First-principles data

Task: estimate the r2SCAN meta-GGA result for Ni2GeTe (Pmmn).
Answer: shortest Ni–Ge bond length 2.41 Å and shortest Ni–Te bond length 2.57 Å

Task: estimate the r2SCAN meta-GGA result for MgZn2IrO6 (R3, no. 146).
Answer: shortest Ir–O bond length 1.92 Å, shortest Zn–O bond length 1.95 Å and shortest Mg–O bond length 2.04 Å

Q: What does r2SCAN+rVV10 give for Ca4MgTe5 (R-3m, no. 166)?
A: The shortest Mg–Te bond length is 3.03 Å and the shortest Ca–Te bond length is 3.16 Å.

Task: estimate the r2SCAN+rVV10 result for La5Bi3 (P63/mcm, no. 193).
Answer: shortest La–Bi bond length 3.28 Å and shortest La–La bond length 3.35 Å

Q: What does r2SCAN meta-GGA give for CaAg2GeS4 (I-42m, no. 121)?
A: The shortest Ge–S bond length is 2.22 Å, the shortest Ag–S bond length is 2.60 Å and the shortest Ca–S bond length is 2.90 Å.

Task: estimate the r2SCAN meta-GGA result for VPtSi (P63/mmc, no. 194).
Answer: shortest Pt–Si bond length 2.45 Å and shortest V–V bond length 2.71 Å

Task: estimate the r2SCAN meta-GGA result for In3Ga2Sn3 (P-1, no. 2).
Answer: shortest Ga–Ga bond length 2.59 Å, shortest Ga–Sn bond length 2.82 Å and shortest In–Sn bond length 2.94 Å

Task: estimate the r2SCAN+rVV10 result for SbO2H5F6 (P-1, no. 2).
Answer: shortest O–H bond length 0.98 Å, shortest H–F bond length 1.71 Å and shortest Sb–F bond length 1.88 Å

Q: What does r2SCAN meta-GGA give for CaPd2Bi (Fm-3m, no. 225)?
A: The shortest Ca–Pd bond length is 2.98 Å and the shortest Pd–Bi bond length is 2.98 Å.

Task: estimate the r2SCAN meta-GGA result for Ca8Ag2Au (C2/m, no. 12).
Answer: shortest Ca–Au bond length 2.90 Å and shortest Ca–Ag bond length 3.09 Å

Task: estimate the r2SCAN+U result for CaSc2VO6 (P1, no. 1).
Answer: shortest V–O bond length 1.83 Å, shortest Sc–O bond length 2.02 Å and shortest Ca–O bond length 2.22 Å

Task: estimate the r2SCAN meta-GGA result for PrFe2Ga8 (Pbam, no. 55).
Answer: shortest Fe–Ga bond length 2.33 Å, shortest Ga–Ga bond length 2.63 Å and shortest Pr–Ga bond length 3.11 Å

Q: What does r2SCAN+rVV10 give for Cu2AuGeTe4 (I-42m, no. 121)?
A: The shortest Cu–Te bond length is 2.54 Å, the shortest Ge–Te bond length is 2.63 Å and the shortest Au–Te bond length is 2.69 Å.

Task: estimate the r2SCAN+U result for LaCe(AsO4)2 (I-4m2, no. 119).
Answer: shortest As–O bond length 1.69 Å, shortest Ce–O bond length 2.44 Å and shortest La–O bond length 2.45 Å

Task: estimate the r2SCAN meta-GGA result for Sc3ZnO (C2/m, no. 12).
Answer: shortest Sc–O bond length 2.05 Å and shortest Sc–Zn bond length 2.86 Å

Task: estimate the r2SCAN+rVV10 result for C10H18FN7STe (P-1, no. 2).
Answer: shortest C–H bond length 1.09 Å, shortest C–N bond length 1.16 Å, shortest N–S bond length 1.63 Å, shortest N–Te bond length 2.01 Å and shortest Te–F bond length 2.14 Å

Task: estimate the r2SCAN meta-GGA result for Pt5Ga3 (Cmmm).
Answer: shortest Pt–Ga bond length 2.51 Å

Task: estimate the r2SCAN meta-GGA result for CsRb(O2)2 (C2/m, no. 12).
Answer: shortest O–O bond length 1.33 Å, shortest Rb–O bond length 2.87 Å and shortest Cs–O bond length 2.98 Å

Task: estimate the r2SCAN+rVV10 result for C14H14CoN8O2 (P21/c, no. 14).
Answer: shortest C–H bond length 1.08 Å, shortest N–N bond length 1.17 Å, shortest C–O bond length 1.22 Å, shortest C–N bond length 1.34 Å, shortest C–C bond length 1.38 Å and shortest Co–N bond length 2.07 Å

Task: estimate the r2SCAN meta-GGA result for YIrGe (P4/nmm).
Answer: shortest Ir–Ge bond length 2.56 Å and shortest Y–Ge bond length 2.99 Å

Task: estimate the r2SCAN meta-GGA result for Sr2PtRuO6 (C2/m).
Answer: shortest Ru–O bond length 1.99 Å, shortest Pt–O bond length 2.05 Å and shortest Sr–O bond length 2.42 Å

Task: estimate the r2SCAN meta-GGA result for Na2TlIrF8 (Cmmm, no. 65).
Answer: shortest Ir–F bond length 1.99 Å, shortest Tl–F bond length 2.10 Å and shortest Na–F bond length 2.22 Å

Q: What does r2SCAN meta-GGA give for BaC6 (P63/mmc, no. 194)?
A: The shortest C–C bond length is 1.44 Å and the shortest Ba–C bond length is 3.02 Å.

Q: What does r2SCAN meta-GGA give for La2Au5Al3 (Ibam)?
A: The shortest Au–Al bond length is 2.51 Å and the shortest La–Au bond length is 3.15 Å.